Task: estimate the SevenNet-0 (machine-learned potential) result for YZn3N3 (P63/mmc).
Answer: formation energy from the elements -0.47 eV per atom

Q: What does SevenNet-l3i5 (machine-learned potential) give for YLuSi2O7 (C2)?
A: The formation energy from the elements is -3.25 eV per atom.

Task: estimate the r2SCAN+D3(BJ) result for ordered NaIn0.5Ga0.5S2 (I-4).
Answer: formation energy from the elements -1.17 eV per atom

Q: What does LDA give for MgZrRhZn (F-43m)?
A: The formation energy from the elements is -0.47 eV per atom.

Task: estimate the HSE06 result for Cu2IrMg (P4/mmm).
Answer: formation energy from the elements -0.12 eV per atom

Task: estimate the HSE06 result for Ba3As2 (P-3m1).
Answer: formation energy from the elements -1.24 eV per atom

Task: estimate the HSE06 result for HfSTe (P63mc) (remark: doubtful: it includes the strain energy of another functional's geometry).
Answer: formation energy from the elements -1.35 eV per atom

Q: What does r2SCAN+rVV10 give for SnPbCd2SeTe3 (Pm)?
A: The formation energy from the elements is -0.42 eV per atom.